DFT results

Crystal  Space group  System  Method  Remark  b(⁹¹Zr) (axial hf coupling, A∥ = a + 2b) [MHz]
baddeleyite (zirconia)  -  C atom occupying an O lattice site neighboring a Hf atom occupying a Zr lattice site, charge +1, spin 1/2, on the O site with 3 Zr at a mean 2.09 Å, about C1 symmetry, nucleus: Zr with 7 O at 2.07 to 2.25 Å, 3.06 Å from the atom with the most spin  HSE06 hybrid DFT  the isotropic part lacks core polarization  -1.07
HZO  Pc, monoclinic  Si atom occupying a Hf lattice site neighboring a Si atom occupying a Hf lattice site, polar orthorhombic phase, Hf and Zr in alternate (001) planes, charge +1, spin 1/2, about C1 symmetry, nucleus: Zr with 7 O at 2.04 to 2.33 Å, 2.33 Å from the atom with the most spin  HSE06 hybrid DFT  a lower, rearranged state exists; the isotropic part lacks core polarization  0.38